Formula & System & Method & Remark & Frozen-geometry -1 → -2 transition level above the valence-band top of orthorhombic HfO2 [eV] & Reorganisation energy released in charge state -2 after vertical charge transition from -1 [eV] & Frozen-geometry -2 → -1 transition level above the valence-band top of orthorhombic HfO2 [eV] & Reorganisation energy released in charge state -1 after vertical charge transition from -2 [eV] & Configuration coordinate displacement ΔQ for the -1/-2 transition [amu^½ Å] \\
\hline
an O vacancy near the interface of orthorhombic HfO2(100) on amorphous SiO2 & 3.0 Å into the orthorhombic HfO2 from interface 2, at a site bonded to 4 Hf & HSE06 hybrid DFT & one site in one model; a metastable level; this method missed its lab check; includes rebonding & 6.09 & 1.00 & 4.03 & 1.06 & 12.3 \\